Simulation summary

HSE run on Cd5OSe4 (I-4m2) finished: energy of formation = -0.76 eV/atom
r²SCAN run on InAsSnS (R3m) finished: energy of formation = -0.28 eV/atom
r2SCAN+rVV10 run on ZnNiSb (F-43m) finished: energy of formation = -0.24 eV/atom
GGA-PBEsol run on Y4Ru3Pd (P4/mmm) finished: energy of formation = -0.43 eV/atom
BLYP run on Ti3BC3 (P4/mmm) finished: energy of formation = -0.82 eV/atom
optB88-vdW run on Fe2Zn3 (P-3m1) (remark: doubtful: it includes the strain energy of another functional's geometry) finished: energy of formation = 0.14 eV/atom
r2SCAN+D3(BJ) run on LaIrH6 (R-3m) finished: energy of formation = -0.63 eV/atom
GGA-PBEsol run on CsRhS2 (Immm) finished: energy of formation = -0.70 eV/atom
optB88-vdW run on TiVMoRu (F-43m) finished: energy of formation = -0.36 eV/atom
GGA-PBEsol run on PtPb2 (Fm-3m) finished: energy of formation = -0.15 eV/atom
GGA-PBEsol run on B4NP2As (Pmm2) finished: energy of formation = -0.18 eV/atom
WC run on TiTa2Ru (I4/mmm) (remark: doubtful: it includes the strain energy of another functional's geometry) finished: energy of formation = -0.32 eV/atom
r²SCAN run on Y2SnMoO8 (I-4) finished: energy of formation = -2.86 eV/atom
r2SCAN+SOC run on TaNbMoP3 (R3) finished: energy of formation = -0.93 eV/atom
AM05 run on Ti4P5 (I4/m) (remark: doubtful: it includes the strain energy of another functional's geometry) finished: energy of formation = -0.93 eV/atom
RPA@r2SCAN run on ZrRhAl2 (P4/mmm) finished: energy of formation = -0.64 eV/atom
r²SCAN run on TiIrCu2 (P4/nmm) finished: energy of formation = -0.34 eV/atom
GGA-PBEsol run on Pb4CdSe5 (I4/m) finished: energy of formation = -0.52 eV/atom
SevenNet-l3i5 (machine-learned potential) run on NbTi3Si4 (Pm) finished: energy of formation = -0.75 eV/atom
r²SCAN run on Sc2ZrZn (P4/mmm) finished: energy of formation = -0.21 eV/atom
SOGGA run on Zr3IrRhNiAl3 (P-6) finished: energy of formation = -0.81 eV/atom
optB86b-vdW run on L12 Fe3Ga finished: energy of formation = -0.13 eV/atom
r2SCAN+SOC run on Y4SnN2S (P-6m2) finished: energy of formation = -1.72 eV/atom
r2SCAN+D3(BJ) run on Cs2NaAsBr2Cl4 (I4/mmm) (remark: doubtful: it includes the strain energy of another functional's geometry) finished: energy of formation = -1.70 eV/atom